Crystal, Case, Functional, Remark, ²H NMR quadrupolar coupling parameter C_Q [MHz], η (EFG)
non-crystalline InGaZnO4, "H atom (neighbours In at 1.86 Å (which has 4 O), In at 2.19 Å (5 O); nearest O at 2.47 and 2.50 Å) at interstitial H (charge -1; as H on metal; nearest metals In at 1.9 Å, In at 2.2 Å, Ga at 2.6 Å, Ga at 2.6 Å and Zn at 2.8 Å)", LAK on r²SCAN geometries, "such values missed their lab check, which had only other elements; a learned potential made the glass; usually not the lowest form at this charge", 0.034, 0.34